Relaxed structures from a DFT study of Ca on Sc's site in ScAl7N8 (Cm)

They can include metastable forms and reference structures, such as a clean host or a free molecule. Learned potentials proposed many of the starting structures, and made any amorphous part.

A periodic cell (Al28CaN32Sc3, charge -1), relaxed in r2SCAN:
64
Lattice="-5.0116 6.3218 5.4805 5.0116 6.3218 -5.4805 -5.0257 6.3218 -5.484" pbc="T T T"
Al 0.012 11.024 -8.213
N -0.643 9.459 -7.399
Al -2.523 9.476 -7.319
Al -2.438 12.643 -7.308
N -0.525 12.643 -7.311
Al -0.001 6.321 -5.451
N 1.974 6.322 -5.465
N -3.044 9.479 -5.463
Sc 0.005 9.472 -5.484
N 2.065 9.495 -5.491
Sc -5.012 12.643 -5.496
N -2.94 12.643 -5.48
N -3.045 15.808 -5.463
Al -5.005 9.486 -5.44
Al -5.005 15.8 -5.44
N -0.56 7.822 -4.472
Al -2.446 7.882 -4.539
Al 2.551 7.925 -4.527
N -5.609 11 -4.501
Al -2.464 11.071 -4.54
N -0.586 11.142 -4.526
Al -2.464 14.215 -4.54
N -5.609 14.287 -4.501
N -5.653 8.098 -4.43
N -5.652 17.187 -4.43
Al 0.016 11.092 -2.754
N -3.082 4.726 -2.726
Al 0.031 4.756 -2.718
N 1.93 4.756 -2.705
Al -5 7.941 -2.733
N -3.082 7.917 -2.727
Al 0.031 7.886 -2.718
N 1.93 7.887 -2.704
Al -4.992 11.044 -2.743
N -3.092 11.035 -2.736
Al -4.991 14.242 -2.743
N -3.092 14.253 -2.736
N -0.688 12.643 -2.077
N -0.64 6.322 -1.937
N -5.655 9.506 -1.918
Al -2.52 12.644 -1.858
Al -2.437 3.161 -1.829
N -0.521 3.155 -1.822
Al -2.523 6.321 -1.846
Al -7.536 9.489 -1.838
Al -2.438 9.483 -1.83
N -0.522 9.488 -1.822
Al -7.432 12.643 -1.828
N -5.513 12.643 -1.843
Al -4.992 6.321 0.017
N -3.041 6.322 0.012
Sc -5.008 9.492 -0.003
N -2.948 9.47 -0.011
N -7.796 12.643 -0.008
Al -2.463 4.732 0.942
Al -2.463 7.912 0.941
Al -7.458 11.083 0.942
N -5.597 7.822 0.955
Al -2.461 11.04 0.952
N -5.571 11.143 1.008
Al -4.995 7.872 2.726
N -3.077 4.758 2.752
N -3.077 7.885 2.752
Ca -5.002 6.321 5.466

A periodic cell (Al28CaN32Sc3, charge +1, atomic moments summing to 1.5 μB), relaxed in r2SCAN with forces of up to 0.15 eV/Å left:
64
Lattice="-5.0116 6.3218 5.4805 5.0116 6.3218 -5.4805 -5.0257 6.3218 -5.484" pbc="T T T"
Al 0.058 11.042 -8.167
N -0.639 9.479 -7.428
Al -2.52 9.477 -7.322
Al -2.445 12.643 -7.301
N -0.523 12.643 -7.313
N -2.904 6.321 -5.482
Al 0.02 6.321 -5.455
N 2.031 6.321 -5.465
Al -4.954 9.525 -5.478
N -3.021 9.476 -5.465
Sc -0.022 9.481 -5.487
N 2.049 9.494 -5.488
N -2.952 12.644 -5.48
Al -4.955 15.763 -5.476
N -3.021 15.811 -5.465
N -0.555 7.814 -4.488
Al -2.448 7.865 -4.548
Al 2.484 7.942 -4.517
N -5.61 10.973 -4.497
Al -2.473 11.077 -4.54
N -0.591 11.16 -4.503
Al -2.473 14.211 -4.539
N -5.61 14.314 -4.497
N -5.661 8.154 -4.401
N -5.661 17.135 -4.401
Al 0.06 11.042 -2.765
N -3.064 4.731 -2.73
Al 0.031 4.763 -2.727
N 1.933 4.753 -2.702
Al -4.952 7.921 -2.687
N -3.063 7.912 -2.73
Al 0.032 7.879 -2.727
N 1.933 7.89 -2.702
Al -4.988 11.047 -2.742
N -3.087 11.034 -2.733
Al -4.989 14.241 -2.741
N -3.088 14.252 -2.733
N -0.682 12.643 -2.128
N -0.622 6.321 -1.934
N -5.649 9.485 -1.95
Al -2.572 12.644 -1.875
Al -2.438 3.163 -1.827
N -0.518 3.153 -1.819
Al -2.498 6.321 -1.842
Al -7.53 9.488 -1.841
Al -2.436 9.48 -1.828
N -0.516 9.489 -1.819
Al -7.441 12.643 -1.805
N -5.514 12.643 -1.831
Al -4.974 6.321 0.023
N -3.032 6.322 0.01
Sc 0.003 6.322 -0.004
Sc -5.034 9.483 -0.008
N -2.963 9.471 -0.009
Ca -0.121 12.644 -0.009
Al -2.467 4.734 0.938
Al -2.467 7.91 0.939
Al -7.46 11.099 0.933
N -5.603 7.805 0.977
Al -2.526 11.022 0.963
N -5.567 11.149 0.992
Al -4.951 7.922 2.715
N -3.061 4.758 2.755
N -3.061 7.884 2.756

A periodic cell (Al28CaN32Sc3, charge +3), relaxed in r2SCAN with forces of up to 0.44 eV/Å left:
64
Lattice="-5.0116 6.3218 5.4805 5.0116 6.3218 -5.4805 -5.0257 6.3218 -5.484" pbc="T T T"
N -0.957 11.901 -9.583
N -1.014 13.196 -9.504
Al 0.065 11.121 -8.058
N -0.61 9.516 -7.461
Al -2.465 9.454 -7.39
Al -2.455 12.608 -7.213
N -0.516 12.595 -7.071
Ca -4.724 7.24 -5.778
Al -4.746 9.991 -5.761
Al -4.837 15.638 -5.661
N -3.017 9.433 -5.489
N 2.137 9.389 -5.46
Sc 0.035 9.493 -5.5
N -3.006 15.807 -5.509
N -3.045 12.606 -5.433
Al 2.269 7.755 -4.556
N -0.496 7.821 -4.496
Al -2.339 7.863 -4.495
N -5.587 10.948 -4.535
Al -2.418 11.084 -4.497
N -0.554 11.116 -4.465
Al -2.469 14.185 -4.538
N -5.61 14.497 -4.498
Al 0.018 4.774 -2.798
Al -4.946 11.005 -2.781
Al -4.946 14.271 -2.752
N -3.079 4.714 -2.733
N 1.931 4.746 -2.71
Al 0.036 7.844 -2.729
N 1.934 7.829 -2.687
N -3.086 7.868 -2.741
N -3.066 11.01 -2.74
Al 0.042 11.096 -2.698
N -3.061 14.238 -2.748
Al -4.96 7.761 -2.553
N -5.629 9.401 -2.064
N -5.54 12.632 -1.962
N -0.659 12.646 -1.985
N -0.494 3.136 -1.85
N -0.606 6.289 -1.91
Al -7.496 9.459 -1.915
N -0.523 9.459 -1.852
Al -7.419 12.595 -1.89
Al -2.52 12.62 -1.859
Al -2.429 3.118 -1.831
Al -2.485 6.29 -1.827
Al -2.445 9.48 -1.836
Sc -5.039 9.474 -0.08
Al -5.142 12.622 -0.079
N -3.241 12.615 -0.091
N -2.953 6.317 0.048
N -2.942 9.519 -0.006
N -7.763 12.647 -0.025
Al -4.913 6.292 0.14
Sc -0.099 6.415 0.066
Al -2.445 4.669 0.949
N -5.61 7.822 0.921
Al -7.473 11.083 0.923
Al -2.702 11.136 0.882
Al -2.474 7.967 0.956
N -5.587 11.112 0.955
Al -5.011 7.863 2.621
N -3.06 4.716 2.736
N -3.101 7.87 2.761

A periodic cell (Al28CaN32Sc3, charge +3, atomic moments summing to 1.4 μB), relaxed in r2SCAN with forces of up to 0.47 eV/Å left:
64
Lattice="-5.0116 6.3218 5.4805 5.0116 6.3218 -5.4805 -5.0257 6.3218 -5.484" pbc="T T T"
N -0.807 11.837 -9.709
N -0.983 13.182 -9.51
Al 0.052 11.125 -8.089
N -0.618 9.519 -7.461
Al -2.482 9.466 -7.379
Al -2.453 12.616 -7.236
N -0.524 12.592 -7.085
Al -4.795 9.9 -5.717
Al -4.872 15.685 -5.63
N -3.029 9.434 -5.482
Sc 0.043 9.497 -5.507
N -3.025 15.827 -5.494
N 2.144 9.386 -5.442
N -3.026 12.622 -5.438
N -0.508 7.842 -4.49
Al 2.283 7.755 -4.508
Al -2.36 7.88 -4.5
N -5.592 10.956 -4.534
Al -2.438 11.088 -4.51
N -0.567 11.131 -4.476
Al -2.474 14.203 -4.544
N -5.61 14.482 -4.498
Al 0.027 4.78 -2.777
Al -4.955 11.003 -2.785
Al -4.953 14.277 -2.754
N -3.081 4.712 -2.717
N 1.921 4.749 -2.702
N -3.092 7.878 -2.737
Al 0.025 7.858 -2.717
N 1.905 7.851 -2.66
N -3.079 11.007 -2.743
Al 0.053 11.056 -2.728
N -3.069 14.247 -2.748
Al -4.97 7.763 -2.568
N -5.639 9.403 -2.06
N -0.704 12.64 -2.106
N -5.514 12.632 -1.952
N -0.623 6.3 -1.912
Al -7.511 9.462 -1.892
Al -7.386 12.607 -1.9
Al -2.579 12.622 -1.869
Al -2.437 3.123 -1.82
N -0.513 3.13 -1.845
Al -2.499 6.295 -1.821
Al -2.451 9.484 -1.827
N -0.538 9.476 -1.844
Ca 0.291 0.68 -0.321
Sc -5.015 9.491 -0.079
Al -5.141 12.632 -0.052
N -3.219 12.619 -0.076
Sc -0.072 6.41 0.05
N -2.92 9.537 0.012
N -7.698 12.645 -0.028
Al -4.922 6.31 0.13
N -2.968 6.319 0.054
Al -2.446 4.681 0.949
N -5.608 7.843 0.924
Al -7.463 11.076 0.946
Al -2.637 11.149 0.924
Al -2.467 7.963 0.953
N -5.583 11.11 0.971
Al -4.995 7.91 2.622
N -3.059 4.728 2.743
N -3.095 7.869 2.763

A periodic cell (Al28CaN32Sc3, atomic moments summing to 0.7 μB), relaxed in r2SCAN:
64
Lattice="-5.0116 6.3218 5.4805 5.0116 6.3218 -5.4805 -5.0257 6.3218 -5.484" pbc="T T T"
Al 0.024 11.039 -8.216
N -0.635 9.474 -7.399
Al -2.511 9.487 -7.31
Al -2.438 12.644 -7.303
N -0.525 12.643 -7.3
N 2.003 6.322 -5.473
N -3.035 9.481 -5.459
Sc -0.006 9.478 -5.48
N 2.057 9.491 -5.482
Sc -5.019 12.643 -5.488
N -2.946 12.643 -5.475
N -3.035 15.806 -5.459
Al 0.011 6.321 -5.443
Al -4.991 9.485 -5.43
Al -4.991 15.801 -5.431
N -0.563 7.82 -4.476
Al -2.458 7.874 -4.538
Al 2.558 7.93 -4.52
N -5.608 10.989 -4.495
Al -2.482 11.071 -4.538
N -0.596 11.159 -4.495
Al -2.481 14.215 -4.538
N -5.608 14.297 -4.495
N -5.635 8.072 -4.442
N -5.635 17.213 -4.441
Al 0.062 11.012 -2.772
N -3.074 4.728 -2.722
Al 0.034 4.765 -2.719
N 1.934 4.756 -2.705
Al -4.988 7.926 -2.737
N -3.075 7.916 -2.722
Al 0.034 7.878 -2.72
N 1.934 7.888 -2.705
Al -5 11.034 -2.739
N -3.098 11.031 -2.733
Al -5 14.253 -2.739
N -3.098 14.256 -2.733
N -0.718 12.644 -2.199
N -0.635 6.321 -1.933
N -5.647 9.491 -1.919
Al -2.623 12.644 -1.868
Al -2.444 3.167 -1.823
N -0.521 3.156 -1.812
Al -2.517 6.322 -1.843
Al -7.523 9.478 -1.83
Al -2.445 9.476 -1.823
N -0.521 9.487 -1.812
Al -7.416 12.643 -1.813
N -5.501 12.643 -1.834
Ca -0.048 12.642 -0.106
Al -4.981 6.321 0.018
N -3.038 6.322 0.019
Sc -5.018 9.487 0
N -2.955 9.473 -0.001
N -7.847 12.643 -0.009
Al -2.457 4.73 0.939
Al -2.457 7.912 0.94
Al -7.469 11.091 0.942
N -5.607 7.806 0.985
Al -2.454 11.035 0.96
N -5.574 11.145 1.004
Al -4.949 7.953 2.709
N -3.064 4.756 2.762
N -3.063 7.888 2.763

A periodic cell (Al28CaN32Sc3, charge +2, atomic moments summing to 0.7 μB), relaxed in r2SCAN with forces of up to 0.45 eV/Å left:
64
Lattice="-5.0116 6.3218 5.4805 5.0116 6.3218 -5.4805 -5.0257 6.3218 -5.484" pbc="T T T"
N -0.837 11.828 -9.681
N -0.988 13.236 -9.509
Al 0.042 11.137 -8.103
N -0.619 9.518 -7.464
Al -2.483 9.464 -7.381
Al -2.444 12.616 -7.241
N -0.52 12.591 -7.071
Ca -4.72 7.044 -5.78
Al -4.796 9.911 -5.727
Al -4.886 15.707 -5.627
N -3.036 9.432 -5.482
Sc 0.056 9.482 -5.512
N -3.032 15.824 -5.495
N 2.157 9.381 -5.443
N -3.023 12.618 -5.437
Al 2.327 7.732 -4.515
N -0.514 7.839 -4.486
Al -2.358 7.872 -4.502
N -5.591 10.964 -4.537
Al -2.426 11.083 -4.509
N -0.558 11.101 -4.486
Al -2.47 14.201 -4.544
N -5.61 14.484 -4.5
Al 0.028 4.776 -2.783
Al -4.955 11.005 -2.784
Al -4.953 14.275 -2.755
N -3.081 4.711 -2.72
N 1.915 4.748 -2.695
N -3.093 7.876 -2.737
Al 0.029 7.862 -2.72
N 1.903 7.852 -2.659
N -3.079 11.007 -2.746
Al 0.03 11.09 -2.722
N -3.071 14.247 -2.749
Al -4.987 7.75 -2.585
N -5.64 9.406 -2.057
N -0.687 12.644 -2.056
N -5.524 12.633 -1.962
N -0.512 3.13 -1.851
N -0.628 6.299 -1.916
Al -7.515 9.464 -1.896
Al -7.399 12.604 -1.895
Al -2.539 12.623 -1.861
Al -2.433 3.123 -1.824
Al -2.506 6.294 -1.821
Al -2.451 9.483 -1.831
N -0.54 9.479 -1.846
Sc -5.007 9.488 -0.078
Al -5.151 12.625 -0.054
N -3.241 12.616 -0.082
Sc -0.069 6.417 0.043
N -2.914 9.538 0.01
N -7.685 12.64 -0.031
Al -4.928 6.297 0.135
N -2.968 6.317 0.057
N -5.605 7.841 0.918
Al -7.463 11.076 0.939
Al -2.614 11.165 0.919
Al -2.448 4.676 0.95
Al -2.471 7.965 0.953
N -5.586 11.102 0.971
Al -5.015 7.871 2.632
N -3.067 4.727 2.739
N -3.098 7.87 2.758

A periodic cell (Al28CaN32Sc3, charge +2, atomic moments summing to 2.2 μB), relaxed in r2SCAN with forces of up to 0.19 eV/Å left:
64
Lattice="-5.0116 6.3218 5.4805 5.0116 6.3218 -5.4805 -5.0257 6.3218 -5.484" pbc="T T T"
Al 0.053 11.051 -8.162
N -0.643 9.488 -7.433
Al -2.523 9.487 -7.326
Al -2.453 12.644 -7.303
N -0.53 12.643 -7.31
Al -2.523 15.799 -7.326
N -2.803 6.321 -5.477
Al 0.053 6.322 -5.454
N 2.049 6.321 -5.468
Al -4.961 9.534 -5.477
N -3.027 9.478 -5.468
Sc -0.027 9.484 -5.493
N 2.042 9.489 -5.483
N -2.961 12.643 -5.482
Al -4.96 15.753 -5.476
N -3.026 15.809 -5.468
N -0.566 7.805 -4.493
Al -2.444 7.926 -4.51
Al 2.495 7.941 -4.518
N -5.617 10.972 -4.492
Al -2.483 11.083 -4.542
N -0.598 11.161 -4.496
Al -2.482 14.204 -4.542
N -5.617 14.314 -4.492
N -5.644 8.137 -4.412
N -5.644 17.149 -4.412
Al 0.062 11.015 -2.773
N -3.07 4.731 -2.722
Al 0.028 4.77 -2.722
N 1.927 4.755 -2.712
Al -4.958 7.914 -2.682
N -3.07 7.912 -2.722
Al 0.028 7.873 -2.722
N 1.927 7.888 -2.712
Al -4.986 11.036 -2.743
N -3.089 11.036 -2.734
Al -4.986 14.251 -2.743
N -3.089 14.25 -2.734
N -0.684 12.643 -2.15
N -5.654 9.477 -1.952
N -0.628 6.322 -1.931
Al -7.418 12.643 -1.87
Al -2.591 12.643 -1.876
Al -2.445 3.159 -1.82
N -0.523 3.158 -1.817
Al -2.502 6.322 -1.831
Al -2.444 9.484 -1.82
N -0.522 9.485 -1.817
N -5.51 12.643 -1.819
Al -4.978 6.321 0.022
N -3.038 6.322 0.017
Sc -0.007 6.321 -0.001
Sc -5.039 9.481 -0.012
N -2.969 9.476 -0.003
Ca -0.072 12.643 -0.029
Al -2.472 4.731 0.936
Al -2.472 7.912 0.936
N -5.609 7.804 0.985
Al -7.455 11.038 0.971
Al -2.517 11.024 0.963
N -5.577 11.161 0.987
Al -4.95 7.95 2.708
N -3.065 4.756 2.763
N -3.065 7.886 2.763

A periodic cell (Al56CaN64Sc7, charge -1), relaxed in r2SCAN:
128
Lattice="-10.0372 -6.3218 -0.0035 10.0372 -6.3218 0.0035 0.0141 -6.3218 10.9645" pbc="T T T"
Al 0.023 -9.475 0.049
N 1.991 -9.478 0.02
Al -5.017 -6.322 0.027
N -3.049 -6.322 0.012
Al 5.066 -6.322 0.035
N 7.011 -6.322 0.018
Al 0.023 -3.168 0.049
N 1.991 -3.166 0.02
Al 2.582 -11.081 0.945
Al -7.455 -7.884 0.942
Al -2.474 -7.912 0.943
Al 2.555 -7.886 0.947
Al 2.555 -4.758 0.947
Al -2.474 -4.732 0.943
Al -2.454 -11.036 0.953
N -0.589 -7.966 0.993
Al 7.583 -7.93 0.957
N -5.566 -7.831 1.003
N 4.437 -7.804 0.997
N -5.566 -4.812 1.003
N 4.437 -4.839 0.997
N -0.589 -4.678 0.993
N -0.624 -10.861 1.055
N -0.624 -1.782 1.054
Al 0.029 -11.029 2.748
Al 0.029 -1.615 2.748
Al -4.988 -11.083 2.752
N -3.089 -11.077 2.769
N 1.949 -11.05 2.761
N -8.088 -7.916 2.757
Al -4.972 -7.889 2.755
N -3.068 -7.887 2.766
Al 0.026 -7.919 2.752
N 1.94 -7.917 2.758
Al 5.049 -7.883 2.756
N 6.948 -7.889 2.773
Al -4.972 -4.754 2.755
N -3.068 -4.757 2.766
Al 0.026 -4.725 2.752
N 1.94 -4.728 2.759
N -5.636 -6.322 3.546
Al 2.512 -12.644 3.64
Al -2.501 -9.485 3.647
N -0.621 -9.468 3.575
Al 2.504 -6.322 3.644
N 4.385 -6.322 3.552
N -0.621 -3.175 3.575
Al -2.434 -12.644 3.654
N -0.516 -12.644 3.666
Al -7.456 -9.481 3.655
N -5.54 -9.484 3.665
Al 2.581 -9.485 3.659
N 4.497 -9.482 3.669
Al 7.536 -9.482 3.65
Al -2.428 -6.322 3.664
N -0.515 -6.322 3.667
Sc 0.013 -15.795 5.486
N -2.948 -12.644 5.481
Al 0.036 -12.644 5.509
N 1.991 -12.644 5.5
Sc 5.022 -12.643 5.487
N -7.954 -9.482 5.482
Al -4.982 -9.483 5.509
N -3.034 -9.487 5.5
Sc 0.013 -9.493 5.486
N 2.084 -9.484 5.485
Al 5.055 -9.482 5.513
N 7.003 -9.479 5.504
N -2.945 -6.322 5.486
Al 0.038 -6.322 5.51
N 1.994 -6.322 5.5
Sc 5.02 -6.322 5.482
Al -2.458 -14.208 6.426
Al 2.559 -14.237 6.429
Al -2.458 -11.079 6.426
Al 2.559 -11.051 6.429
Al 7.582 -11.073 6.43
Al -7.478 -11.049 6.429
Al -2.455 -7.892 6.426
Al 2.559 -7.917 6.432
N -0.574 -7.823 6.441
N -0.574 -4.821 6.441
N -0.578 -14.124 6.473
N -0.578 -11.164 6.473
N -5.594 -10.97 6.466
N 4.439 -10.971 6.471
N -5.598 -7.994 6.467
N 4.444 -7.995 6.469
Al -4.972 -14.244 8.223
N -3.067 -14.243 8.233
Al 0.03 -14.207 8.232
N 1.943 -14.207 8.239
N -8.089 -11.079 8.234
Al 0.03 -11.08 8.232
N 1.943 -11.08 8.239
Al -4.972 -11.043 8.223
N -3.067 -11.045 8.233
Al 5.053 -11.04 8.231
N 6.951 -11.038 8.234
Al -4.984 -7.925 8.227
N -3.087 -7.928 8.23
Al 0.031 -7.873 8.213
N 1.949 -7.887 8.238
Al 0.031 -4.771 8.212
N -0.672 -6.322 8.885
N -0.628 -12.644 9.024
N -5.645 -9.487 9.019
N 4.392 -9.479 9.023
Al -2.428 -15.807 9.14
N -0.51 -15.805 9.145
Al 2.508 -15.809 9.127
Al -7.419 -12.644 9.14
N -5.5 -12.644 9.117
Al -2.514 -12.644 9.124
Al 2.594 -12.644 9.141
N 4.508 -12.644 9.146
Al 7.54 -12.644 9.108
Al -2.428 -9.48 9.14
N -0.51 -9.482 9.145
Al 2.508 -9.479 9.127
Ca 0.027 -6.321 10.948
N -2.951 -15.795 10.955
Sc 5.027 -15.795 10.959
N -7.775 -12.644 10.96
Sc 0.015 -12.644 10.954
N 2.086 -12.644 10.962
N -2.951 -9.492 10.955
Sc 5.027 -9.492 10.959

A periodic cell (Al56CaN64Sc7, atomic moments summing to 0.7 μB), relaxed in r2SCAN:
128
Lattice="-10.0372 -6.3218 -0.0035 10.0372 -6.3218 0.0035 0.0141 -6.3218 10.9645" pbc="T T T"
N 1.994 -9.477 0.022
Sc 5.012 -9.479 0.002
Al -5.006 -6.322 0.032
N -3.044 -6.322 0.014
N 2.076 -6.322 0.003
Al 5.061 -6.322 0.039
N 7.032 -6.322 0.003
N 1.994 -3.166 0.022
Sc 5.012 -3.165 0.003
Al 0.037 -9.472 0.059
Al 0.037 -3.171 0.059
Al 2.565 -11.089 0.946
Al -7.472 -7.877 0.942
Al -2.472 -7.911 0.944
Al -2.472 -4.732 0.944
Al -2.452 -11.03 0.956
N -0.608 -10.892 1.035
N -0.587 -7.972 0.995
Al 2.559 -7.887 0.951
Al 7.585 -7.936 0.96
N -5.581 -7.823 0.999
N 4.443 -7.803 0.996
N -5.581 -4.82 0.998
Al 2.559 -4.757 0.951
N 4.443 -4.841 0.996
N -0.587 -4.672 0.996
N -0.608 -1.752 1.035
Al 0.034 -11.042 2.743
Al 0.035 -1.602 2.743
Al -4.987 -11.084 2.753
N -3.085 -11.079 2.763
N 1.948 -11.048 2.763
N -8.089 -7.918 2.759
Al -4.98 -7.887 2.752
N -3.072 -7.888 2.762
Al 0.03 -7.919 2.752
N 1.94 -7.916 2.76
Al 5.05 -7.882 2.756
N 6.952 -7.887 2.767
Al -4.98 -4.757 2.752
N -3.072 -4.756 2.762
Al 0.03 -4.724 2.752
N 1.94 -4.728 2.761
N -5.64 -6.322 3.546
Al 2.509 -12.644 3.64
Al -2.505 -9.485 3.641
N -0.621 -9.475 3.566
Al 7.533 -9.481 3.644
Al 2.506 -6.322 3.644
N 4.387 -6.322 3.554
N -0.621 -3.169 3.566
Al -2.43 -12.644 3.655
N -0.516 -12.644 3.669
Al -7.453 -9.481 3.654
N -5.537 -9.485 3.664
Al 2.584 -9.484 3.657
N 4.5 -9.48 3.668
Al -2.435 -6.322 3.659
N -0.518 -6.322 3.672
Sc 0.004 -15.799 5.479
N -2.938 -12.644 5.483
Al 0.042 -12.644 5.508
N 1.994 -12.643 5.503
Sc 5.011 -12.643 5.483
N -7.965 -9.487 5.483
Al -4.981 -9.486 5.505
N -3.028 -9.489 5.498
Sc 0.004 -9.489 5.478
N 2.072 -9.478 5.486
Al 5.057 -9.48 5.509
N 7.01 -9.477 5.501
N -2.951 -6.322 5.485
Al 0.044 -6.322 5.504
N 1.991 -6.322 5.506
Sc 5.03 -6.322 5.48
Al -2.453 -14.208 6.427
Al 2.556 -14.24 6.428
Al -2.453 -11.08 6.428
Al 7.558 -11.071 6.423
Al -7.467 -11.05 6.424
Al 2.556 -11.047 6.428
Al -2.48 -7.895 6.419
Al 2.571 -7.916 6.428
N -0.569 -14.131 6.474
N -0.569 -11.156 6.473
N -5.588 -10.971 6.468
N 4.437 -10.966 6.468
N -5.6 -7.999 6.464
N 4.449 -7.994 6.471
N -0.59 -7.807 6.467
N -0.59 -4.838 6.467
Al -4.966 -14.243 8.225
N -3.062 -14.241 8.234
Al 0.04 -14.198 8.235
N 1.95 -14.209 8.243
N -8.084 -11.078 8.24
Al 0.04 -11.09 8.235
N 1.95 -11.078 8.243
Al -9.965 -11.01 8.187
Al -4.967 -11.044 8.225
N -3.062 -11.047 8.235
Al 5.037 -11.032 8.227
N 6.942 -11.033 8.23
Al 0.072 -7.955 8.19
Al -5 -7.934 8.223
N -3.095 -7.934 8.226
N 1.953 -7.888 8.243
N -0.712 -6.322 8.758
N -0.622 -12.644 9.028
N -5.639 -9.491 9.024
N 4.398 -9.475 9.028
Al -2.434 -15.8 9.143
Al 2.521 -15.802 9.136
Al -7.406 -12.644 9.149
N -5.499 -12.644 9.125
Al -2.507 -12.644 9.127
Al 2.595 -12.644 9.147
N 4.52 -12.644 9.146
Al 7.425 -12.644 9.093
Al -2.434 -9.488 9.143
Al 2.521 -9.485 9.137
N -0.51 -15.806 9.153
N -0.51 -9.482 9.153
Ca -0.033 -6.323 10.851
N -2.947 -15.797 10.957
N -7.839 -12.644 10.953
Sc 0.017 -12.644 10.96
N -2.947 -9.49 10.957

A periodic cell (Al28CaN32Sc3, charge -1), relaxed in HSE06:
64
Lattice="-5.0116 6.3218 5.4805 5.0116 6.3218 -5.4805 -5.0257 6.3218 -5.484" pbc="T T T"
Al 0.011 11.023 -8.214
N -0.64 9.459 -7.392
Al -2.524 9.476 -7.318
Al -2.438 12.643 -7.307
N -0.526 12.643 -7.311
Al -2.525 15.811 -7.318
Al -0.001 6.321 -5.45
N 1.974 6.322 -5.464
N -3.044 9.479 -5.462
Sc 0.005 9.472 -5.484
N 2.058 9.495 -5.489
Sc -5.011 12.643 -5.496
N -2.947 12.643 -5.479
N -3.044 15.808 -5.462
Al -5.005 9.486 -5.439
Al -5.005 15.8 -5.439
N -0.557 7.827 -4.476
Al -2.446 7.882 -4.539
Al 2.551 7.925 -4.528
N -5.607 11.006 -4.504
Al -2.464 11.071 -4.54
N -0.583 11.136 -4.529
Al -2.464 14.215 -4.54
N -5.607 14.281 -4.504
N -5.65 8.093 -4.434
N -5.65 17.193 -4.434
Al 0.015 11.093 -2.755
N -3.08 4.726 -2.727
Al 0.031 4.757 -2.719
N 1.932 4.755 -2.705
Al -5.001 7.942 -2.734
N -3.081 7.916 -2.727
Al 0.031 7.886 -2.719
N 1.932 7.887 -2.704
Al -4.992 11.043 -2.744
N -3.091 11.035 -2.736
Al -4.992 14.243 -2.744
N -3.091 14.253 -2.736
N -0.684 12.643 -2.071
N -0.637 6.322 -1.93
N -5.652 9.506 -1.911
Al -2.521 12.644 -1.857
Al -2.438 3.161 -1.828
N -0.522 3.155 -1.822
Al -2.523 6.321 -1.845
Al -2.439 9.483 -1.829
N -0.523 9.488 -1.822
Al -7.432 12.643 -1.827
N -5.515 12.643 -1.843
Al -4.992 6.321 0.018
N -3.04 6.322 0.013
Sc -5.007 9.492 -0.003
N -2.955 9.47 -0.009
N -7.803 12.643 -0.007
Al -2.463 4.732 0.941
Al -2.463 7.911 0.941
Al -7.458 11.083 0.942
N -5.595 7.828 0.952
Al -2.461 11.04 0.952
N -5.569 11.137 1.005
Al -4.996 7.872 2.726
N -3.076 4.757 2.752
N -3.076 7.886 2.752
Ca -5.001 6.321 5.466

A periodic cell (Al28CaN32Sc3, net moment 1 μB), relaxed in HSE06 with forces of up to 0.12 eV/Å left:
64
Lattice="-5.0116 6.3218 5.4805 5.0116 6.3218 -5.4805 -5.0257 6.3218 -5.484" pbc="T T T"
Al 0.017 11.036 -8.222
N -0.633 9.473 -7.39
Al -2.512 9.492 -7.312
Al -2.435 12.643 -7.299
N -0.522 12.643 -7.301
Al -2.512 15.794 -7.312
N 2.01 6.321 -5.472
N -3.031 9.482 -5.46
Sc -0.003 9.482 -5.479
N 2.052 9.492 -5.486
Sc -5.013 12.643 -5.489
N -2.947 12.643 -5.471
N -3.032 15.805 -5.46
Al 0.017 6.321 -5.436
Al -4.991 9.484 -5.426
Al -4.992 15.802 -5.426
N -0.554 7.827 -4.48
Al -2.451 7.876 -4.537
Al 2.562 7.935 -4.52
N -5.629 8.061 -4.453
N -5.603 10.997 -4.5
Al -2.477 11.07 -4.536
N -0.589 11.158 -4.493
Al -2.478 14.216 -4.536
N -5.603 14.289 -4.5
N -5.629 17.226 -4.453
Al 0.068 10.998 -2.775
N -3.078 4.732 -2.725
Al 0.033 4.767 -2.719
N 1.934 4.76 -2.706
Al -4.994 7.928 -2.741
N -3.078 7.91 -2.726
Al 0.033 7.876 -2.72
N 1.934 7.883 -2.707
Al -5.001 11.029 -2.742
N -3.097 11.03 -2.731
Al -5.001 14.257 -2.742
N -3.097 14.257 -2.731
N -0.719 12.643 -2.204
N -0.63 6.322 -1.923
N -5.645 9.491 -1.91
Al -2.638 12.643 -1.866
Al -2.444 3.174 -1.826
N -0.521 3.158 -1.807
Al -2.515 6.321 -1.841
Al -2.444 9.469 -1.826
N -0.522 9.485 -1.808
Al -7.405 12.643 -1.816
N -5.49 12.643 -1.831
Ca -0.028 12.643 -0.108
Al -4.979 6.322 0.016
N -3.035 6.321 0.022
Sc -5.015 9.482 0.001
N -2.96 9.472 -0.006
N -7.834 12.643 -0.011
Al -2.454 4.728 0.938
Al -2.454 7.915 0.938
Al -7.462 11.088 0.944
N -5.601 7.807 0.988
Al -2.45 11.03 0.961
N -5.566 11.137 1
Al -4.944 7.966 2.706
N -3.06 4.756 2.764
N -3.06 7.887 2.764
